Calculated properties

optB88-vdW run on Au₃Cl₃Cs₃KRb₂ (Cm) (remark: doubtful: it includes the strain energy of another functional's geometry) finished: mixing energy relative to CsRbAuCl and CsKAuCl in the R3m structure = 0.776 meV/atom